Simulation summary

| crystal | symmetry | case | theory | remark | result |
|---|---|---|---|---|---|
| TaYBa$_{2}$F$_{12}$ | C222, No. 21 | -1% [010] uniaxial strain | HSE06@PBE | - | calculated smallest direct gap 7.374 eV |
| Al$_{3}$Ni | R-3m, No. 166 | (0001) plane strained biaxially by -1.5% | LDA | - | density of states within about 0.2 eV of the Fermi level 0.295 states/eV per atom; mean Fermi velocity 7.546 10⁵ m/s; mean in-plane stress, positive in tension -2.924 GPa |
| PbSiCSn | P3m1, No. 156 | - | PET-MAD-S 1.6 (machine-learned potential) | - | bulk modulus 60 GPa |
| GeSi$_{3}$C$_{3}$Sn | Pm, No. 6 | - | WC | - | calculated band gap 0.00 eV |
| Al$_{2}$GaInSe$_{6}$ | R3, No. 146 | - | PBE+D3(BJ) | doubtful: it includes the strain energy of another functional's geometry | formation energy -0.62 eV per atom |
| Al8As7Sb | Pm | -2.4% uniaxial strain along [010] | PBEsol | - | energy relative to the unstrained cell 4.455 meV/atom; uniaxial stress, positive in tension -2.529 GPa |
| FeKSe$_{2}$ | C2/c, No. 15 | (001) plane strained biaxially by -1% | r2SCAN | - | magnetic moment 0.00 μB per atom |
| Ge$_{2}$Si$_{3}$C$_{5}$ | P3m1, No. 156 | - | optB88-vdW | - | calculated smallest direct gap 3.440 eV |